Simulation summary

Crystal & Space group & System & Method & Lattice constant a [Å] & Lattice constant c [Å] & Mean distance from the doped site to its 4 nearest neighbours [Å] & Change in volume per atom [%] \\
\hline
stannite CZGS & I$\bar{4}$2m & substitutional tin on the copper site, 1 of 10 replaced & r2SCAN meta-GGA & 5.328 & 10.87 & 2.720 & 4.197 \\